Computed values

Formula, Symmetry, Theory, Calculated Eg [eV]
monoclinic calcium monoaluminate, #11, evGW0, 8.56